Simulation summary

Formula	Space group	System	Method	Remark	Result
AlO6SbSn	P-31c	V_Sb	r2SCAN with HSE06 band edges	further charges may be stable	trap level Et − Ev (3−/4−) 3.54 eV; trap depth Ec − Et (3−/4−) 0.02 eV
CdS2Zn	P-4m2	In_Cd	DD-RSH-CAM	-	trap level Et − Ev (1+/0) 3.12 eV; trap depth Ec − Et (1+/0) 0.03 eV
Hg3MgS4	P-43m	Mn_Mg	r2SCAN+rVV10 with HSE06 band edges	Its formation energy is below zero at every Fermi level, so either the crystal takes up this defect in bulk, or a competing phase that would limit it isn't listed	trap level Et − Ev (2+/1+) 0.09 eV; trap depth Ec − Et (2+/1+) 1.28 eV; trap level Et − Ev (1+/0) 0.28 eV; trap depth Ec − Et (1+/0) 1.08 eV
BaZnP2O7	P-1	Zn vacancy	r2SCAN with HSE06 band edges	-	trap level Et − Ev (1−/2−) 2.62 eV; trap depth Ec − Et (1−/2−) 3.88 eV